crystal; symmetry; system; functional; result
Nb2Fe2O7; C2/m, #12; (110)-oriented surface, 10.0-Å-thick slab; MVS; net magnetization 0.73 μ_B/atom
Cu2Hf; P6/mmm, #191; Cu-site Au, 1 out of 24; r²SCAN; density of states within about 0.4 eV of the Fermi energy 0.513 states/eV per atom
H6Cd2SeSBr6; P1, #1; -; rev-vdW-DF2; effective mass of electrons 0.28 m_e
SnTi2; P6_3/mmc, #194; Ti-site Pb (11-fold site), 1 out of 24; PBEsol; substitution energy E_sub 2.77 eV